DFT results

Q: What does r2SCAN+D3(BJ) give for triclinic Bi3Br4S4Sb (space group P1, #1) (-1.2% biaxial strain in the (100) plane)?
A: The lowest ω_opt(Γ) (< 0 if imaginary) is 37.37 cm-1.

Q: What does HSE06 give for rhombohedral GaLaNi2 (space group R-3m, #166)?
A: The DOS within ~0.2 eV of EF is 0.567 states/eV per atom and the avg. Fermi velocity vF is 5.034 10⁵ m/s.

Task: estimate the r2SCAN result for orthorhombic Re2TiV9 (space group Cmmm, #65).
Answer: polycrystalline longitudinal sound velocity 5.669 km s⁻¹, S-wave velocity of the polycrystalline material 2.423 km s⁻¹ and elastic-constant Debye temperature TD 341.3 K

Q: What does HSE06 give for Sr2Y2O5 (space group C2/m) (on the lattice of Sr2Sc2O5) (remark: without LO-TO splitting)?
A: The highest optical phonon frequency at Γ is 705 cm-1.

Task: estimate the HSE06 result for cubic InOSr3 (space group Pm-3m, #221) (+2% biaxial strain in the (001) plane) (remark: without LO-TO splitting).
Answer: highest optical phonon frequency at Γ 273 cm-1

Task: estimate the HSE06 result for hexagonal BaO3Pd (space group P63mc, #186) (+2.4% uniaxial strain along [11-20], other dimensions held).
Answer: calculated energy gap 3.4 eV

Task: estimate the PBEsol+SOC result for monoclinic AcRb2Te4Y (space group P2/m, #10) (remark: doubtful: it includes the strain energy of another functional's geometry).
Answer: ΔEf -1.4 eV/atom

Task: estimate the LDA result for HfZrGe2O8 (space group Cmmm).
Answer: hole effective mass mh* harmonically averaged over directions 1.674 m_e